First-principles data

* LuNb₀.₁Ta₀.₉O₄ (C2/c, No. 15), random substitutional alloy: HSE06 calculated fundamental gap including spin–orbit effects 5.38 eV
* cubic boron arsenide, (As_B + B_As) defect complex, charge: 0: r2SCAN defect formation energy E_form of a closely spaced antisite pair 2.14 eV
* wurtz-kesterite Li₂ZnSnSe₄, tin antisite on the zinc site (Sn_Zn): r2SCAN with HSE06 band edges zero-phonon line for hole capture in charge state 0 1.41 eV, lattice relaxation energy for hole capture by the 0 charge state 0.53 eV, average phonon energy for hole capture in charge state 0 19 meV, lower bound on the Huang–Rhys factor S for hole capture in charge state 0 27.9, classical hole capture barrier (q = 0) 0.37 eV, peak emission energy Eem for hole capture at charge 0 (if radiative) 0.89 eV
* tetragonal yttrium niobate (I4₁/a, No. 88), yttrium vacancy (V_Y): r2SCAN with HSE06 band edges (remark: further charges may be stable) ε(2-/3-) − Ev 1.30 eV, Ec − ε(2-/3-) 4.15 eV